elementary step cyclo[CH2CH2CH2CH2CH2]* → cyclo[CH2CH2CH2CH2CH]* + H* on the Ru(10-11) surface
functional: rev-vdW-DF2
remark: not checked against measurements
reaction energy at infinite separation of the adsorbed species: -0.48 eV

bare Mo(110), reaction MoO2Cl2 → MoO2Cl* + Cl* at a full inhibitor layer of methoxytrimethylsilane (bound by SiMe3(OMe) → SiC4H11O* + ½ H2; 2.6 per nm²), less one molecule per cell,, 1.54 nm² cell
functional: r2SCAN+rVV10
remark: not checked against measurements
ΔE_r for forming the adsorbed products from the non-interacting reactants: -5.49 eV

a-SiO2 with a low mass density, reaction Si-O + H2O → Si-OH + H-O of one molecule with one Si-O bond, single site chosen for a low-energy TS and product: bond length 1.63 Å, Si under attack bound to 4 O, departing O bound to 2 Si with a bond angle of 160°
functional: r2SCAN+rVV10
remark: this method missed its lab check on reaction energies; the glass is a bond-switching model
product-state energy with the free molecule plus empty glass as the zero of energy (negative = more stable): -0.63 eV